DFT results

Formula & System & Functional & Remark & Number of broken back bonds in the cell \\
\hline
Ge(100)-(2×1), with one Cl on each dimer atom, after replacing 0.8 Cl per nm² by F & 1.28 nm² cell & r²SCAN+rVV10 & - & 0 \\
hydroxylated m-ZrO2(001) (7.5 bridging OH/nm²) after adsorption of 7.5 HCl/nm² & lateral cell area of 1.07 nm² & r²SCAN+rVV10 & a rebuilt layer, which a real surface needn't reach & 4 \\